CdZn2SeTe2 (space group I-4m2), neutral Zn on the Cd site, 30-atom supercell, elemental reference states | r2SCAN+SOC (remark: doubtful: it includes the strain energy of another functional's geometry) | energy of formation: -0.05 eV
lanthanum nickel gallium germanide La2Ni3GaGe4 (space group P-4m2), neutral Ga on the La site, 30-atom supercell, elemental reference states | r2SCAN+rVV10 | energy of formation: 3.90 eV
ordered CaIrGe0.5Si0.5 (space group P4mm), neutral H interstitial, 24-atom supercell, elemental reference states | HSE06 (remark: doubtful: it includes the strain energy of another functional's geometry) | energy of formation: -0.43 eV
Pt-Al compound Pt7Al (space group Fm-3m), neutral Pt monovacancy (next to 12 Pt), supercell of 32 atoms, under aluminum-rich conditions | PBEsol+SOC | energy of formation: 1.06 eV
scandium gallium oxide Sc6Ga2O (space group Fm-3m), neutral Sc monovacancy, 36-atom supercell, elemental reference states | SevenNet-l3i5 (machine-learned potential) | energy of formation: 1.03 eV
Ca4BiTe2I (space group I4/mmm), neutral H interstitial, 32-atom supercell, elemental reference states | HSE06 (remark: doubtful: it includes the strain energy of another functional's geometry) | energy of formation: 1.54 eV
Y-Ni-Zn compound YNi2Zn3 (space group P6/mmm), neutral Zn on the Y site, 36-atom supercell, elemental reference states | PBEsol | energy of formation: 2.59 eV
CaLa2SbN (space group P4/mmm), neutral La on the Ca site, 40-atom supercell, elemental reference states | r²SCAN | energy of formation: -0.22 eV